Simulation summary

- Ca4Ir2Pt2C3N in Fmmm: GGA-PBEsol heat of formation -0.34 eV per atom
- K2PdO3 in C2/m: GGA-PBEsol heat of formation -0.95 eV per atom
- InGa2Al2N5 in I-4m2: BLYP+D3(BJ) (remark: doubtful: it includes the strain energy of another functional's geometry) heat of formation -1.04 eV per atom
- BaAg2SiS4 in I-42m: HSE heat of formation -1.05 eV per atom